* hydroxylated α-Al2O3(0001), with 15.3 bridging OH per nm², C atom (bonded to 3 H and N; one of 4 alike) of intact adsorbed Zr(NEtMe)4, coverage 0.73 per nm²: PBEsol ΔSCF on r2SCAN+rVV10 geometries (remark: not checked against measurements) core-level C 1s binding-energy shift (relative to C bonded to 3 H and N in gaseous Zr(NEtMe)4) -1.17 eV
* wurtzite GaN in P6$_3$mc, No. 186, interstitial titanium (Ti$_{\mathrm{i}}$), ground-state structure at each charge state q: DD-r2SCAN (remark: not checked against measurements) transition level above valence band (+3/+2) 2.04 eV, pressure coefficient of the transition level's height above the valence band (+3/+2) -12 meV/GPa, pressure coefficient of the transition level's depth below the conduction band (+3/+2) 49 meV/GPa
* bixbyite In$_2$O$_3$, rhenium substituting for indium (Re$_{\mathrm{In}}$), ground-state structure at each charge state q: DD-r2SCAN (remark: the supercell may bias an open shell's anisotropy; not checked against measurements) slope of the formation energy with tensile biaxial strain in the (001) plane (charge +3, Fermi level at the valence band top, minimum over orientations) -43 meV/%, slope of the formation energy with tensile biaxial strain in the (001) plane (charge +3, Fermi level at the valence band top, maximum over orientations) 0 meV/%, slope of the formation energy with tensile strain under uniaxial stress along [110] (charge +3, Fermi level at the valence band top, minimum over orientations) -20 meV/%, slope of the formation energy with tensile strain under uniaxial stress along [110] (charge +3, Fermi level at the valence band top, maximum over orientations) 0 meV/%
* calcium- and silicon-codoped wurtzite AlN, with 16.7% and 16.7% of cation sites occupied, respectively, zero external stress, random alloy modelled by one Al$_{32}$Ca$_8$Si$_8$N$_{48}$ SQS: r2SCAN+rVV10 static permittivity perpendicular to c (at fixed strain) 9.11, static permittivity along c (at fixed strain) 10.88
* low-density a-InGaZnO$_4$ (ρ = 5.24 g/cm³), O atom (bonded to 1 In, 1 Ga and 1 Zn; 3.60 Å from the defect) at an O vacancy (charge +2; the missing O was bonded to 1 In and 2 Zn; nearest metals Zn at 2.2 Å, In at 2.4 Å, Zn at 3.0 Å, Ga at 3.1 Å and Ga at 3.2 Å): LAK on r2SCAN geometries (remark: such values missed their lab check; a learned potential made the glass) quadrupole coupling C_Q of ¹⁷O 3.94 MHz
* ferroelectric orthorhombic HfO$_2$, strontium substituting for hafnium (Sr$_{\mathrm{Hf}}$), ground-state structure at each charge state q: DD-r2SCAN (remark: not checked against measurements) transition level above valence band (0/-2) 1.51 eV, pressure coefficient of the transition level's height above the valence band (0/-2) 2 meV/GPa, pressure coefficient of the transition level's depth below the conduction band (0/-2) 10 meV/GPa
* 3C-SiC, nickel substituting for silicon (Ni$_{\mathrm{Si}}$), defect charge -1, spin moment 3 μ$_B$, phonon-electron scattering not included: HSE06 (partly with r2SCAN force constants) + T-matrix and Boltzmann transport (remark: the same calculation in r2SCAN missed its lab check on dopants that give free carriers; the defect's scattering is probably a little low; leaves out scattering by the defect's spin or reorientation; may not be converged in the phonon mesh; from a small supercell, whose images affect the defect strongly) lattice thermal conductivity at 300 K (1e17 defects/cm³) 539 W/(m K), lattice thermal conductivity at 300 K (1e18 defects/cm³) 525 W/(m K), lattice thermal conductivity at 300 K (1e19 defects/cm³) 444 W/(m K), lattice thermal conductivity at 300 K (1e20 defects/cm³) 267 W/(m K), lattice thermal conductivity at 300 K (1e21 defects/cm³) 125 W/(m K)
* the Rh vacancy on Si-terminated B20 RhSi(110), ideal cut, lowest-energy termination: DFT (r2SCAN) (remark: not checked against measurements; a lower path may exist) Vineyard attempt frequency (across [001]) 140 THz, magnitude of the saddle's imaginary frequency (across [001]) 2.5 THz
* hcp Ru(0001) with an ordered adlayer of one O atom per two primitive surface cells, p(2×1) pattern, 13 Å² surface cell: LAK + Boltzmann transport (remark: the same calculation in r2SCAN missed its lab check; the layer's order was imposed) diffuseness 1 - p of electron scattering (share of drift momentum lost, 0 if specular) 0.325, added resistivity times thickness per surface of a thick film 2.33 μΩ cm nm
* the gas-phase ligand exchange Ti(N(CH3)2)3Cp + BH3 → TiH(N(CH3)2)2Cp + BH2N(CH3)2: PW6B95-D3(BJ)//ωB97X-D3(BJ) (remark: not checked against measurements) reaction enthalpy at 298 K -97.5 kJ/mol
* initially bare β-Si$_3$N$_4$(10$\bar{1}$0) surface after substitution of 3 Cl for each of 1.5 N atoms per nm², reaction N(surface) + 3 HCl(g) → 3 Cl(surface) + NH3(g), 1.32 nm² surface cell: r2SCAN+rVV10 (remark: not checked against measurements; a rebuilt layer, which a real surface needn't reach) mean reaction energy (from zero up to this coverage) -5.80 eV, mean reaction energy (from 0.8 per nm² up to this coverage) -4.33 eV
* fcc Rh(110) roughened by a half-monolayer strip of its own atoms between two straight steps, steps about 15.2 Å apart, 82 Å² surface cell: LAK + Boltzmann transport (remark: the same calculation in r2SCAN missed its lab check) diffuseness 1 - p of electron scattering (share of drift momentum lost, 0 if specular) 0.755, added resistivity times thickness per surface of a thick film (averaged over current directions) 4.49 μΩ cm nm, added resistivity times thickness per surface of a thick film (current along [1-10], parallel to the steps) 3.23 μΩ cm nm, added resistivity times thickness per surface of a thick film (current along [001], across the steps) 5.74 μΩ cm nm
* interstitial O in amorphous Ga-Zn oxide (Ga:Zn = 1:5), at a site where it rests at charge 0 as a peroxide ion, with O bonded to Zn at 1.93 Å, Zn at 2.08 Å, and O bonded to Zn at 1.94 Å, Zn at 1.98 Å, Fermi level at the conduction band minimum, against ½O2: HSE06 (relaxed in HSE06) (remark: a learned potential made the glass; not checked against measurements, and a related check on crystals missed; one site in one model) formation energy (charge 0) 0.85 eV
* first transition state in the aqueous cleavage of the Si-Si bond of SiH(OSiH3)2-SiH3 (a cluster model of silicon's native oxide) by F⁻, 3 further explicit waters, etchant at 1 mol/L, associative path; at this point: Si-F forms: B3LYP-D4/C-PCM Si-Si distance (bond to the leaving group) 2.332 Å, magnitude of the imaginary frequency 44 cm-1, Si-F distance (forming bond) 2.392 Å, angle between the forming bond and the bond to the leaving group 73 degrees
* WC in P$\bar{6}$m2, No. 187, free-standing (0001) nanofilm (thickness 0.43 nm), 3-layer slab, W-terminated on both sides: PBEsol on rescaled r2SCAN geometries density of states at the Fermi level 0.321 states/(eV atom)
* Ir(111)-(2×2)-O (θ = 1/4, fcc sites), Si atom (bonded to 2 N and 2 C) of intact adsorbed SiMe2(NMe2)2, coverage 0.98 × 10¹⁴ cm⁻²: r2SCAN+rVV10 shortest bond length Si-N 1.75 Å, longest bond length Si-N 1.76 Å, shortest bond length Si-C 1.85 Å, longest bond length Si-C 1.87 Å, height above the adsorbate-free surface's top heavy atom 3.1 Å
* c-C(CCH)CHCHCHCH on CoAl(110) with mixed Al/Co termination: rev-vdW-DF2 (remark: this method missed its lab check) formation energy (against CH4(g) and H2(g)) 6.94 eV
* HfF$_4$(100), reaction Hf(acac)3* + F* + Hacac(g) → Hf(acac)4* + HF(g) at a top Hf atom (originally bonded to 6 F), 1.52 nm² surface cell: HSE06-D3(BJ)//r2SCAN+rVV10 (remark: not checked against measurements; a state may be metastable; crowded by its periodic images) reaction energy of the ligand's uptake 0.80 eV
* a (001) superlattice of rock-salt MgO and BeO, 1 and 1 cation planes in turn, stress-free, space group P21, pseudocubic axes a ≤ b: DFT (LDA) (remark: the same calculation in r2SCAN+rVV10 missed its lab check; the rock-salt cell is probably only metastable) soft-mode frequency along a 324 cm-1, soft-mode frequency along b 235 cm-1, soft-mode frequency along c 419 cm-1, soft-mode share of the ionic permittivity along a 0.16, soft-mode share of the ionic permittivity along b 0.12, soft-mode share of the ionic permittivity along c 0.47
* C in Fd$\bar{3}$m, No. 227, under uniaxial compression along [111], all other stress components relaxed: DFT (r2SCAN) strain energy (at 24% compressive strain) 1943.4 meV/atom, strain energy (at 26% compressive strain) 2345.2 meV/atom, strain energy (at 27.2% compressive strain) 2596.5 meV/atom, strain energy (at 27.7% compressive strain) 2704.4 meV/atom, strain energy (at 28% compressive strain) 2779.6 meV/atom, strain energy (at 28.5% compressive strain) 2890.2 meV/atom
* dissociative ionization of gaseous CH$_2$SH into HSCH + H⁺ + 2 e⁻ by electron impact, parent molecule: sulfanylmethyl radical: CCSD(T)//ωB97X-D3(BJ) (remark: not checked against measurements) thermochemical threshold energy at 0 K 17.30 eV
* bare anatase TiO2(101), ordered monolayer of the sulfonic acid C6H6O3S (R-SO3H → RSO3* + H*, R = phenyl, H* on a surface anion): BEEF-vdW on rev-vdW-DF2 geometries (remark: not checked against measurements; a small difference, which magnifies errors) reaction energy per added molecule (on going from 2.58 to 3.45 per nm², negative if favourable) -1.5 eV, reaction energy per added molecule (on going from 3.45 to 5.17 per nm², negative if favourable) 1.0 eV
* low quartz (SiO$_2$), iridium substituting for silicon (Ir$_{\mathrm{Si}}$), charge 0, spin 3/2, about C1 symmetry, nucleus: O with 1 Si at 1.61 Å and 1 Ir at 1.84 Å, part of the defect, 1.84 Å from the atom with the most spin: hybrid DFT (HSE06) net p spin on the atom (in its PAW sphere) 0.196 electrons
* bcc Mo, migration of the Ga$_{\mathrm{Mo}}$–Va$_{\mathrm{Mo}}$ pair, path: the lowest for long-range travel: RPBE (remark: the same calculation in PBEsol missed its lab check) lowest principal value of the saddle's elastic dipole less the ground state's orientation average (positive if it expands the crystal) -3.8 eV, middle principal value of the saddle's elastic dipole less the ground state's orientation average (positive if it expands the crystal) 1.0 eV, highest principal value of the saddle's elastic dipole less the ground state's orientation average (positive if it expands the crystal) 2.7 eV
* F⁻ production by DEA to gas-phase MoF$_4$Cl$_2$ with MoF$_3$Cl$_2$ as the neutral fragment: CCSD(T)//ωB97X-D3(BJ) (remark: not checked against measurements; some of this molecule's thresholds have a large triples correction) thermochemical threshold energy at 0 K -0.12 eV
* Sc-doped wurtzite GaN with Sc on 25% of cation sites, (0001) thin film under -1% biaxial strain, one quasirandom Ga$_{36}$Sc$_{12}$N$_{48}$ supercell: r2SCAN+rVV10 mean Bader charge of Ga 1.65 e, mean Bader charge of Sc 1.89 e, mean Bader charge of N -1.71 e
* Rh(CH$_2$CHCH$_2$)$_3$ on Al/Rh-terminated RhAl(110): optB88-vdW//rev-vdW-DF2 (remark: the same calculation in rev-vdW-DF2 missed its lab check) adsorption energy (negative if bound) -0.82 eV, formation energy (against Rh(s), CH4(g) and H2(g)) 9.55 eV
* Sn in place of one Ni atom in the top plane of the Ni-terminated δ-Ni2Si(100) surface, axes b < a < c: BEEF-vdW on rescaled rev-vdW-DF2 geometries (remark: the same calculation in rev-vdW-DF2 missed its lab check on pure metals) segregation energy (from the like site 4.4 Å deep, negative if this site is favored) -3.63 eV
* NH$_2$/H-terminated Si(100)-(2×1) (one of each per dimer, all NH$_2$ on the same side of the dimer row), band of the symmetric Mo-O stretch of O bonded to Mo (one mode per cell) at the reacting site after the step N-H* + MoO2Cl2 → N-MoO2Cl* + HCl, cell area 1.2 nm²: DFT (PBEsol) (remark: the product may have lower forms) mean length of the stretching bonds 1.698 Å
* a single Cu adatom on Co(0001) with Cu in a quarter of its top layer: RPBE (remark: the same calculation in r2SCAN+rVV10 missed its lab check on metal adatoms; the added element's arrangement is assumed) adsorption energy from the free atom (negative if bound) -2.538 eV
* Ni in Fm$\bar{3}$m, No. 225, foreign Ag atom on the (111) crystal face, surface: vicinal (332) (unreconstructed), step: B (close-packed, triangular microfacet), terrace width: 11.3 Å, line density: 1 Ag/7.3 Å of step, site: substitutional Ag_Ni in the step edge: DFT (PBEsol) magnetic moment of Ag 0.0 μB
* H⁻ production by DEA to gas-phase InHF with InF as the neutral fragment: r2SCAN-D4//ωB97X-D3(BJ) (remark: not checked against measurements) thermochemical threshold energy at 0 K 0.17 eV